Computed values

detailed balance with unit sticking on r2SCAN+rVV10//rev-vdW-DF2 run on MoH2Cp2 adsorbed on Mo(321) (remark: the same calculation in rev-vdW-DF2 missed its lab check on binding energies) finished: log10 of the desorption rate constant in s⁻¹ (200 °C) = -37.7, log10 of the desorption rate constant in s⁻¹ (300 °C) = -28.1, log10 of the desorption rate constant in s⁻¹ (400 °C) = -21.4